gas-phase dissociation GaH2(NEt2) → GaH(NEt2) + H
functional: r2SCAN-D4//ωB97X-D3(BJ)
remark: not checked against measurements
bond dissociation energy D_0: 3.34 eV

the gas-phase dissociative ionization e⁻ + WCl5(NCMe) → WCl4(NCMe)⁺ + Cl + 2 e⁻, NCMe: acetonitrile
functional: B2GP-PLYP-D3(BJ)//ωB97X-D3(BJ)
remark: not checked against measurements
thermochemical onset at 0 K: 9.93 eV

bare α-Al2O3(0001), Si atom (in I3Si; bonded to 3 I, and to O of the surface) of reacted SiI4 (split into I3Si (on Al and O) and I (on Al)), coverage 0.73 per nm²
functional: HSE06 ΔSCF on r2SCAN+rVV10 geometries
remark: not checked against measurements; other products may be lower
silicon 2p3/2 core-electron binding energy shift (ΔCEBE) from Si bonded to 4 I in gaseous SiI4: -0.90 eV

monoclinic hafnium(IV) oxide (space group P21/c), substitutional N impurity at the O site (N_O), ground-state structure at each charge state q
functional: r²SCAN
remark: not checked against measurements
lowest eigenvalue of the elastic dipole tensor in charge state -1, with the Fermi level at the VBM (positive for lattice expansion): 1.2 eV
middle eigenvalue of the elastic dipole tensor, charge state -1, EF at the valence band maximum (positive for lattice expansion): 2.1 eV
largest elastic dipole eigenvalue at charge -1, Fermi energy at the valence-band maximum (positive if the lattice expands): 6.3 eV

a-InGaZnO (In:Ga:Zn = 3:2:1), In atom (bonded to 5 O; 3.05 Å from the defect) at interstitial H (charge -1; as H on metal; nearest metals In at 1.7 Å, Zn at 2.8 Å, In at 3.1 Å, Ga at 3.2 Å and Ga at 3.2 Å)
functional: r²SCAN
remark: such values missed their lab check, which had only other elements; a learned potential made the glass; usually not the lowest form at this charge; the sign means little, as η is near 1
indium-115 quadrupolar coupling C_Q: -251 MHz
EFG tensor asymmetry: 0.90

the gas-phase reaction GeCl2(NMe2)2 → GeCl(NMe2)2 + Cl
functional: CCSD(T)//PBE0-D3(BJ)
enthalpy of bond dissociation at 298 K: 398.1 kJ/mol

HfZrO4 (space group Pc), N on O's site, polar orthorhombic phase, Hf and Zr in alternate (001) planes, charge +1, at a 3-fold site of O, C1 symmetry, atom: the defect's N, with 1 O, 2 Hf and 2 Zr as neighbours
functional: r²SCAN
Einstein frequency along the stiffest axis (all other atoms fixed): 681 1/cm
Einstein wavenumber along the intermediate principal axis (all other atoms fixed): 540 1/cm
Einstein-oscillator wavenumber ν̃_E for one atom vibrating along its axis of smallest force constant in an otherwise rigid lattice: 420 1/cm

Ga2O3 in the amorphous phase, Ga atom (bonded to 4 O; 3.21 Å from the defect) at an O vacancy holding one H (charge +1; as H on metal; the missing O was bonded to 3 Ga; nearest metals Ga at 1.8 Å, Ga at 2.0 Å, Ga at 2.3 Å, Ga at 3.1 Å and Ga at 3.2 Å)
functional: r²SCAN
remark: not checked against measurements; a learned potential made the glass; without the cell's charged background, about 0.2 eV higher per unit of positive charge; with the core hole its sign may differ
initial-state contribution to the Ga 1s binding energy shift from the average over Ga atoms in the defect-free film: 0.04 eV
Ga 1s binding energy shift in the initial-state approximation, relative to the same atom without the defect: 0.03 eV

a free-standing (011) film of 8 cation layers cut from polar orthorhombic (Pca21) ZrO2, polar axis c, with 2 × (F⁻ added on the positive face and O replaced by F on the negative face) per 38 Å² cell
functional: r2SCAN+rVV10
remark: not checked against measurements; it may have no barrier to the lower form; only metastable
bond length averaged over cation layer 7 counting inward from the face toward which the polarization points: 2.136 Å
bond length averaged over cation layer 8 counting inward from the face toward which the polarization points: 2.052 Å

anatase titanium(IV) oxide (space group I41/amd), substitutional Cu impurity at the Ti site (Cu_Ti), charge -2, spin 1/2, about C2v symmetry, nucleus: Ti with 6 O at 1.83 to 2.02 Å, 2.99 Å from the atom with the most spin, mean of 4 alike
functional: DD-PBE0 on HSE06 geometries
Voronoi atomic spin population ρ: -0.001 electrons

hydroxylated bixbyite In2O3(111) with 3.4 bridging OH/nm², reaction O-H* + MoO2Cl2 → O-MoO2Cl* + HCl (first ligand exchange), cell cross-section 1.78 nm² parallel to the surface
functional: RPBE//r2SCAN+rVV10
remark: r2SCAN+rVV10 missed its lab check on barriers
transition state energy with respect to the isolated reactants: 0.26 eV
reverse activation energy from the adsorbed products: 0.37 eV

auricupride (AuCu3), r2SCAN-optimized geometry
functional: PBEsol + Boltzmann transport with a constant mean free path
remark: not checked against measurements
transverse orbital magnetoresistance Δρ/ρ at Bλ = 100 T nm (averaged over three axes): 2.4 %
transverse orbital magnetoresistance Δρ/ρ at Bλ = 1000 T nm (averaged over three axes): 44 %
longitudinal orbital magnetoresistance Δρ/ρ at Bℓ = 100 T nm, averaged over three axes: 0.47 %
longitudinal orbital magnetoresistance Δρ/ρ at Bℓ = 1000 T nm, averaged over three axes: 8.8 %